amorphous InGaZnO<sub>4</sub>, O atom (neighbours Ga at 1.83 Å (which has 4 O), Zn at 2.02 Å (5 O), In at 2.06 Å (5 O)), defect-free, melt-quenched sample 5; LAK ΔSCF on r2SCAN geometries (remark: not checked against measurements; a learned potential made the glass); O 1s BE shift vs. mean O BE of the defect-free film: -0.47 eV